Crystal & Symmetry & System & Theory & Remark & Result \\
\hline
antifluorite disodium oxide & - & temperature: 300, grain: 20 & Boltzmann equation in the hybrid HSE06 & - & orientationally averaged κ$_{ph}$ at T = 300 K from the BTE with HSE06 force constants 9.18 W/(m·K); HSE06-BTE phonon thermal conductivity at 300 K, minimised over all directions 9.18 W/(m·K); ratio of maximum to minimum directional lattice thermal conductivity at 300 K from the Boltzmann transport equation with HSE06 1.00; average phonon linewidth-to-frequency ratio at 300 K from the Boltzmann transport equation with HSE06 5.14 %; relative weight of the Wigner coherence term in κ$_{lat}$ at 300 K (BTE with the HSE06 hybrid functional) 3.87 %; κ$_l$,avg (HSE06, T = 300 K, grain size 20 nm) 5 W/(m·K) \\
Sc2CS & R-3m & - & r2SCAN & - & E$_{form}$ -1.6 eV/atom \\
CoGaSn & F-43m & - & r2SCAN & - & E$_{form}$ 0.0 eV/atom \\
Mn$_2$Si & No. 189 & - & r2SCAN & - & E$_{form}$ -0.3 eV/atom \\
Zr$_4$Au$_2$B & No. 227 & - & PBEsol & - & bulk modulus K 149 GPa \\
Y4Sb3Te5 & Pmm2 & - & the bands' velocities (r2SCAN, with PBEsol's spin-orbit correction) & - & Drude plasma frequency from r2SCAN, SOC-corrected where applicable 4.44 eV \\
MgB$_2$Se$_4$ & No. 82 & - & r2SCAN+rVV10 & - & volumetric mass density 4.42 g/cm³; decomposition energy (negative if stable) 59 meV atom⁻¹; atomisation energy per atom 4.11 eV/atom \\
LuHfPO$_2$ & No. 156 & temperature: 300 & Boltzmann equation in r2SCAN+rVV10 & - & r²SCAN+rVV10 κ$_l$,avg at T = 300 K 12.1 W/(m·K); minimum principal component of κ$_{ph}$(300 K) from the BTE at the r²SCAN level 11.58 W/(m·K); lattice thermal conductivity anisotropy ratio κ$_{max}$/κ$_{min}$ at 300 K (BTE, r2SCAN) 1.06; mean phonon Γ/ω at 300 K (r2SCAN BTE) 1.46 %; off-diagonal fraction κ$_{OD}$/κ$_L$ at 300 K (BTE, r2SCAN) 1.16 % \\
SnGeSeS & No. 26 & temperature: 900, bands: hse06, carriers: electrons, doping: 19 & AMSET without the carriers' screening of phonons (r2SCAN's bands fitted to HSE06's, with spin-orbit coupling) & - & μ$_e$ (AMSET, 900 K) 20 cm² V⁻¹ s⁻¹; AMSET electron mobility along the second-best axis at 900 K 23 cm² V⁻¹ s⁻¹; fraction of electron scattering due to polar phonons in the pure crystal at 900 K 91 %; polar optical phonon scattering rate of electrons in the pure crystal at 900 K 184.2 per ps; AMSET-calculated mobility at 900 K for an electron concentration of 10¹⁹ cm⁻³ 19 cm² V⁻¹ s⁻¹; AMSET n-type conductivity at 900 K for n = 10¹⁹ cm⁻³ 31 S/cm \\
Na$_9$CoSi$_6$O$_{18}$ & No. 148 & - & HSE06 & - & calculated energy gap 4.8 eV \\
ordered Na$_{0.5}$Li$_{0.5}$Te$_3$ & No. 156 & (11$\bar{2}$0) surface & r2SCAN+rVV10 & perhaps lowered by a distortion & γ$_{surf}$ 0.4 J/m^2 \\
MoBO4 & I41/amd & temperature: 300 & Boltzmann equation in r2SCAN+U & - & average frequency-normalised phonon broadening at 300 K from r2SCAN+U Boltzmann transport calculations 0.62 %; relative contribution of phonon coherences to the lattice thermal conductivity at 300 K (BTE, r2SCAN+U) 1.05 % \\